Within r2SCAN+U, the magnesium zinc vanadium oxide MgZn2V3O8 (space group C2/m) is found to have a net magnetic moment of 0.0 μB per atom.
ordered Ba2Sn0.5Ge0.5 (space group C2/c) was studied in r2SCAN meta-GGA, where its net magnetic moment equals 0.1 μB per atom.